Calculated properties

| Crystal | Space group | System | Method | Result |
|---|---|---|---|---|
| ZrCuGa | Imm2 | neutral Cu-on-Ga antisite, 24-atom cell | rev-vdW-DF2 | density of states within about 0.4 eV of the Fermi level 0.726 states/eV per atom |
| trigonal TaNbN | P-3m1, trigonal | tungsten substituting for niobium (W_Nb), substitution level 1/8 | DFT (r2SCAN) | density of states within about 0.4 eV of the Fermi level 0.439 states/eV per atom |
| monoclinic Zr2ZnSi | C2, monoclinic | - | DFT (r2SCAN) | density of states within about 0.4 eV of the Fermi level 0.595 states/eV per atom |
| triclinic Sc4Hf3Zr3Co4 | P-1, triclinic | - | DFT (PBEsol) | density of states within about 0.4 eV of the Fermi level 1.121 states/eV per atom; energy of mixing from Sc2Zr3Co2 and Sc2Hf3Co2 in the C2/m structure 0.771 meV/atom |
| tetragonal TiAl3 | I4/mmm, tetragonal | mercury substituting for aluminum (Hg_Al) (site 1 of 5), doped with 4.17% mercury | DFT (r2SCAN) | density of states within about 0.4 eV of the Fermi level 0.392 states/eV per atom |
| tetragonal YSi3 | I4/mmm, tetragonal | lutetium substituting for yttrium (Lu_Y) (17-fold site), substitution level 1/8 | v2-sregTM | density of states within about 0.4 eV of the Fermi level 0.358 states/eV per atom |
| orthorhombic Mg2YAg | Cmcm, orthorhombic | neutral magnesium vacancy (V_Mg), 32-atom simulation cell | DFT-LDA | density of states within about 0.4 eV of the Fermi level 0.657 states/eV per atom |
| hexagonal Yb2Sn | P6_3/mmc, hexagonal | neutral xenon in an interstitial position (Xe_i), 36-atom simulation cell | r2SCAN-L | density of states within about 0.4 eV of the Fermi level 0.176 states/eV per atom |